Simulation summary

BaBi2Al2O7 in R32, +1.5% biaxial strain parallel to (0001), zero out-of-plane strain
functional: TASK
calculated smallest valence-to-conduction band gap at the same k-point: 5.074 eV

kesterite-type Cu2ZnGeTe4
functional: hybrid DFT (HSE06)
calculated smallest valence-to-conduction band gap at the same k-point: 0.732 eV

ordered Ga0.625Sc0.375N in P3m1, with the lattice vectors of Ga5Al3N8
functional: GW (G0W0@r2SCAN)
calculated smallest valence-to-conduction band gap at the same k-point: 4.340 eV

Sr3SbBr3 in Pm-3m
functional: r2SCAN+SOC
calculated smallest valence-to-conduction band gap at the same k-point: 1.753 eV